First-principles data

TaCoNi2 (space group #59) by RPA@r²SCAN -> energy per atom referenced to the Amm2 structure 28.84 meV atom⁻¹
KLaHf2O6 (space group #225) by LAK (remark: doubtful: it includes the strain energy of another functional's geometry) -> energy per atom referenced to the Amm2 structure 83.70 meV atom⁻¹
WIr2Co (space group #40) by DFT (LDA) (remark: doubtful: it includes the strain energy of another functional's geometry) -> energy per atom referenced to the Amm2 structure 0.75 meV atom⁻¹
rhombohedral BTO (space group #160) by RPA@r²SCAN -> energy per atom referenced to the Amm2 structure 0.060 meV atom⁻¹
SnGe (space group #194) by GFN1-xTB (tight binding) (remark: doubtful: it relaxed to a cell whose proportions differ from the given one's by over 8%) -> energy per atom referenced to the Amm2 structure 56.18 meV atom⁻¹
SrSnS2 (space group #26) by DFT-PBEsol -> energy per atom referenced to the Amm2 structure -13.97 meV atom⁻¹, shear modulus (VRH average) 19.81 GPa, aggregate Young's modulus Y (VRH) 51.64 GPa, Hill-averaged Poisson ratio 0.304, longitudinal wave speed cL in a polycrystal 4.008 km/s, polycrystalline shear wave velocity 2.128 km/s
HgSnSeTe (space group R3m) by RPA@r²SCAN -> energy per atom referenced to the Amm2 structure -60.43 meV atom⁻¹
AlGa (space group #221) by MACE-MPA-0 (machine-learned potential) -> energy per atom referenced to the Amm2 structure 26.64 meV atom⁻¹